Simulation summary

With r2SCAN meta-GGA, we obtain for interstitial H in amorphous Ga-Zn oxide (Ga:Zn = 5:1) (174-atom sample no. 7) (remark: a learned potential made the glass; not checked against measurements) a mean ΔE over all O sites (reference: most stable form found), charge +1 of 0.66 eV and a σ(E) across all O sites at charge +1 of 0.37 eV.